Simulation summary

BLYP run on In4BrCl3, sheet (remark: doubtful: the cell and its end members may not have kept one structure) finished: energy of mixing from InCl and InBr as such sheets = 4.137 meV/atom